Within HSE12, neutral Ga on the Sc site (Ga_Sc) in Y2ScGa6 in P-31m (54-atom cell) is found to have an average DOS within approximately ±0.4 eV of the Fermi level of 0.305 states/eV per atom.
Within r2SCAN meta-GGA, Al incorporated on the Si sublattice (Al_Si) in LaAuZn2Si in C2 (1 in 5) is found to have an average DOS within approximately ±0.4 eV of the Fermi level of 0.375 states/eV per atom.
Within GFN1-xTB (tight binding), Ti8AlS9 in R3m (close pair) is found to have an average DOS within approximately ±0.4 eV of the Fermi level of 2.402 states/eV per atom.
In substituting for Ge in Li2BaCd2Ge2 in R-3m (1 in 8) was studied in DFT (PBEsol), where its average DOS within approximately ±0.4 eV of the Fermi level equals 0.313 states/eV per atom.
Mn5Si3-type pentatitanium trisilicide was studied in HSE06 hybrid DFT, where its average DOS within approximately ±0.4 eV of the Fermi level equals 0.410 states/eV per atom.
Within DFT (PBEsol), Lu substituting for Y in La3YSb4 in Cmmm (1 in 4) is found to have an average DOS within approximately ±0.4 eV of the Fermi level of 0.198 states/eV per atom.
A neutral Se vacancy (next to 2 Nb and 1 Pd) in PdNb2S2Se4 in C2/m (27-atom cell) was studied in rVV10, where its average DOS within approximately ±0.4 eV of the Fermi level equals 0.370 states/eV per atom.
Within r²SCAN+rVV10, the neutral Ni vacancy (V_Ni) (site 1 of 2) in Y2Ni2Te in P-6m2 (35-atom cell) is found to have an average DOS within approximately ±0.4 eV of the Fermi level of 0.772 states/eV per atom.
Within HSE06 hybrid DFT, La2ZnN2 in I4/mmm is found to have an average DOS within approximately ±0.4 eV of the Fermi level of 0.265 states/eV per atom.
As incorporated on the Si sublattice (As_Si) (site 2 of 3) in VNi2Si3 in R3m (1 in 12) was studied in r²SCAN+SOC, where its average DOS within approximately ±0.4 eV of the Fermi level equals 0.501 states/eV per atom.
Within r²SCAN+SOC, Ge incorporated on the Si sublattice (Ge_Si) in Mg2Pd3Si in R-3m (1 in 4) is found to have an average DOS within approximately ±0.4 eV of the Fermi level of 0.243 states/eV per atom.
Neutral Ni on the Ge site (Ni_Ge) in Heusler LiNi2Ge (32-atom cell) was studied in DFT (PBEsol), where its average DOS within approximately ±0.4 eV of the Fermi level equals 0.662 states/eV per atom.
La incorporated on the Sr sublattice (La_Sr) in SrPt3P in C2/m (1 in 6) was studied in HSE06 hybrid DFT (remark: doubtful: the cells may differ in a second way, such as a distortion that only some of them made, so their differences needn't come from the stated change), where its average DOS within approximately ±0.4 eV of the Fermi level equals 0.260 states/eV per atom.
NiAuBi3 in P2_1/m was studied in r2SCAN meta-GGA, where its average DOS within approximately ±0.4 eV of the Fermi level equals 0.418 states/eV per atom, its shear modulus (VRH average) equals 15.37 GPa, its VRH-averaged elastic modulus E equals 41.95 GPa, its isotropic Poisson ratio (VRH) equals 0.364, its aggregate compressional wave velocity V_P equals 2.479 km/s and its polycrystalline transverse sound velocity equals 1.145 km/s.
Pb incorporated on the Sb sublattice (Pb_Sb) in Ti4CSb2P in P-3m1 (1 in 8) was studied in r2SCAN meta-GGA, where its average DOS within approximately ±0.4 eV of the Fermi level equals 0.600 states/eV per atom.
Within HSE12s, SrPdGa4 in Cmcm is found to have an average DOS within approximately ±0.4 eV of the Fermi level of 0.305 states/eV per atom.